Computed values

compound & space group & case & functional & remark & result & measured \\
\hline
Fe2Zr3Si4 & C2/m & (010) surface, 5.8 Å film & PBEsol & - & density of states within about 0.2 eV of the Fermi level 0.821 states/eV per atom; spin polarisation near the Fermi level -4.69 %; largest spin moment on one atom 1.553 μB & - \\
YLiS$_{2}$ & I4$_{1}$/amd, No. 141 & (101)-oriented surface, film 9.7 angstroms in thickness & LDA & doubtful: it includes the strain energy of another functional's geometry & surface energy 0.61 J/m² & - \\
Pt$_{9}$Pd$_{3}$Sc$_{2}$Mg$_{2}$ & I4/mmm, No. 139 & - & PBEsol & - & energy of formation -0.78 eV per atom & - \\
ZnNi$_{8}$Si$_{2}$ & Immm, No. 71 & (001)-oriented surface, film 15.8 angstroms in thickness & HSE06 & doubtful: it includes the strain energy of another functional's geometry & surface energy 2.35 J/m² & - \\
AlPSSe$_{3}$ & P1, No. 1 & Sb-for-S substitution (Sb$_\text{S}$), sublattice concentration 1/8 & HSE06 & - & lattice constant a 5.854 Å; lattice constant b 5.938 Å; lattice constant c 6.161 Å; mean distance from the doped site to its 2 nearest neighbours 2.592 Å; change in volume per atom 1.250 % & - \\
cubic Y2O3 & Ia-3 & Pb substituting for Y (site 1 of 2), 1 in 16 & SOGGA & - & theoretical widest gap near the Fermi level 2.708 eV; theoretical gap between filled and empty levels 0.097 eV & undoped Y2O3 (Ia-3): band gap = 5.8 eV \\
ZnMgO$_{2}$ & I$\bar{4}$2d, No. 122 & neutral vacant Mg site (Va$_\text{Mg}$), (001)-oriented, in-plane biaxial strain of +0.75%, supercell size 32 atoms & PBEsol & - & mean outward shift of the defect site's first shell of neighbours 0.251 Å; largest shift of a host atom 0.259 Å & - \\
RhFeSrAs$_{2}$ & I$\bar{4}$m2, No. 119 & (100)-oriented surface, film 7.9 angstroms in thickness & HSE06 & doubtful: it includes the strain energy of another functional's geometry & surface energy 0.13 J/m² & - \\